Simulation summary

SiGe (F-43m) with P on 0.926% of the Ge sites (2.2×10²⁰ cm⁻³), ordered alloy, periodic array of neutral dopants, at the undoped r2SCAN lattice, no spin-orbit coupling / LAK on r²SCAN geometries (remark: not checked against measurements) / number of free electrons per dopant atom 1
GaN (P63mc) with Te on 2.78% of the N sites (1.2×10²¹ cm⁻³), periodic array of neutral dopants, at the undoped r2SCAN lattice, no spin-orbit coupling / r2SCAN (remark: not checked against measurements) / number of free electrons per dopant atom 1
Br-doped SnO$_{2}$ (P42/mnm, 2.08% of O sites substituted, 1.1×10²¹ cm⁻³), periodic array of neutral dopants, at the undoped r2SCAN lattice, site symmetry m, no spin-orbit coupling / LAK on r²SCAN geometries (remark: not checked against measurements; another form is close in energy, and other methods may prefer it) / number of free electrons per dopant atom 1
rhombohedral InGaZnO$_{4}$ (R3m) with Sb substituting for 11.1% of the Zn (1.4×10²¹ dopants per cm³), ordered uncharged dopants in a crystal with separate gallium and zinc layers, r2SCAN-optimized lattice of the undoped material, spin-orbit effects ignored / TASK on r²SCAN geometries (remark: not checked against measurements; one dopant per cell can't show mixed charge states) / number of free electrons per dopant atom 1
heavily doped Si (Fd-3m) with As substituting for 1.56% of the host atoms (7.7×10²⁰ cm⁻³), periodic neutral impurities, r2SCAN lattice of the undoped host, spin-orbit coupling neglected / r2SCAN (remark: not checked against measurements) / number of free electrons per dopant atom 1
bulk GaAs (F-43m) in which Sn substitutes for 6.25% of the Ga (N_Sn = 1.4×10²¹ cm⁻³), periodic neutral impurities, r2SCAN lattice of the undoped host, spin-orbit coupling neglected / HSE06 on r²SCAN geometries (remark: not checked against measurements) / number of free electrons per dopant atom 1 / computed host E$_{g}$ without dopants 1.300 eV
beta-Ga$_{2}$O$_{3}$ (C2/m) containing 1.6×10²¹ chlorine atoms per cubic centimeter in place of 2.78% of its oxygen atoms, neutral impurity under periodic boundary conditions, site surrounded by 3 Ga (1 being tetrahedral), site-symmetry group m (C$_{s}$), cell held at the undoped r2SCAN lattice, without spin-orbit coupling / r2SCAN (remark: not checked against measurements) / number of free electrons per dopant atom 1
Ge-doped In$_{2}$O$_{3}$ (Ia-3, 9.5×10²⁰ cm⁻³, 3.12% of In sites substituted), periodic supercell, dopant charge state q = 0, site next to 6 O, undoped r2SCAN cell parameters, site point group -3, SOC not included / TASK on r²SCAN geometries (remark: not checked against measurements; another form is close in energy, and other methods may prefer it) / number of free electrons per dopant atom 1